Calculated properties

monoclinic CuCdAlTe3 (Cm); r2SCAN+rVV10; rms vibrational amplitude of copper along a single axis at T = 0 K 0.053 angstrom; rms vibrational amplitude of cadmium along a single axis at T = 0 K 0.047 angstrom; rms vibrational amplitude of aluminum along a single axis at T = 0 K 0.055 angstrom; rms vibrational amplitude of tellurium along a single axis at T = 0 K 0.040 angstrom